DFT results

Within MACE-MPA-0 (machine-learned potential), W2BiLiO8 (space group I-4, no. 82) (remark: without LO-TO splitting) is found to have an ω_max(Γ) of 854 cm-1.
Within LDA, TiHf3N4Br4 (space group Pm, no. 6) is found to have a conduction-band effective mass of 1.22 mₑ.